Simulation summary

r2SCAN predicts that ScGa3 on Si(111) has an interface energy of 0.74 J/m2.
r2SCAN predicts that ZrSi2 on Si(001), with segregated Ag has an interface energy of 1.13 J/m2.
r2SCAN predicts that a MgY contact on In₂AsP(110) has an interface energy of -2.26 J/m2.
r2SCAN gives a Re₂P contact on aluminum nitride (0001) an interface energy of 1.85 J/m2.
r2SCAN gives a HfRh₃ contact on diamond(100) an interface energy of 3.97 J/m2.
r2SCAN gives Mg on AlAs(001) an interface energy of 0.05 J/m2.
r2SCAN gives a Zr₃Si₂ contact on silicon(111), with segregated B an interface energy of 0.71 J/m2.
r2SCAN gives an YRh₅ contact on SiGe(100) an interface energy of -2.67 J/m2.
r2SCAN predicts that a lanthanum dihydride contact on 4H-SiC(0001) has an interface energy of 1.43 J/m2.
r2SCAN gives VSi2 on Si(001), with segregated Se an interface energy of 1.57 J/m2.
r2SCAN predicts that Sb on InP(110) has an interface energy of 0.66 J/m2.
r2SCAN predicts that a titanium aluminide contact on aluminum nitride (0001) has an interface energy of 1.96 J/m2.
r2SCAN gives a CaSn₃ contact on silicon(100) an interface energy of 0.53 J/m2.
r2SCAN predicts that a titanium aluminum carbide 312 contact on diamond(110) has an interface energy of 0.26 J/m2.
r2SCAN gives a scandium monosilicide contact on zinc telluride (110) an interface energy of 0.14 J/m2.
r2SCAN gives LaS on ZnO(0001) an interface energy of -1.56 J/m2.
r2SCAN gives an YAu contact on c-BN(001) an interface energy of 2.22 J/m2.
r2SCAN predicts that a hafnium carbide contact on aluminum nitride (0001̄) has an interface energy of 1.20 J/m2.
r2SCAN predicts that a Hf₅Si₃ contact on silicon(110), with segregated Ge has an interface energy of 1.01 J/m2.
r2SCAN predicts that Rh2P on H-terminated diamond(111) has an interface energy of 0.37 J/m2.
r2SCAN predicts that a diiridium phosphide contact on AlGaN₂(0001) has an interface energy of 1.53 J/m2.
r2SCAN gives a Zr₃Cu₄Si₂ contact on diamond(110) an interface energy of 4.10 J/m2.
r2SCAN gives a dinickel silicide contact on silicon(100), with segregated La an interface energy of 0.94 J/m2.
r2SCAN gives ScCu on AlSb(001) an interface energy of -0.44 J/m2.
r2SCAN predicts that a calcium monosilicide contact on silicon(110) has an interface energy of 0.56 J/m2.
r2SCAN gives TiSi2 on AlGaN2(0001) an interface energy of 1.30 J/m2.
r2SCAN gives a nickel monoaluminide contact on 3C-SiC(110) an interface energy of 2.64 J/m2.
r2SCAN gives NbCr2 on InAlP2(001) an interface energy of 0.11 J/m2.
r2SCAN gives a VRh contact on β-Ga₂O₃(001) an interface energy of 0.22 J/m2.
r2SCAN gives Sc3CoC4 on InAs(001) an interface energy of -0.38 J/m2.
r2SCAN gives a Nb₃Ga contact on diamond(111) an interface energy of 3.19 J/m2.
r2SCAN gives ScNi2Ga on β-Ga2O3(001) an interface energy of -0.41 J/m2.